Calculated properties

Calculations on LiSc7Ta4WC9F6 in Cm, No. 8 with r2SCAN meta-GGA yield a formation energy of -1.78 eV/atom.

Calculations on chalcopyrite In0.5Al0.5As with r2SCAN meta-GGA yield a volume of 25.4 Å³/atom.